Formula; Case; Method; Remark; Stable charge with the Fermi level at the VBM of monolayer WSe2 [e]; Stable charge with the Fermi level at the CBM of monolayer WSe2 [e]
a Se vacancy with added F near the interface of amorphous HfO2 on monolayer WSe2; 1.6 Å into the monolayer WSe2 from interface 1; HISS; "one site in one model; shallow levels aren't counted; includes a wider rearrangement of the stack; its depth differs with its charge"; 1; -2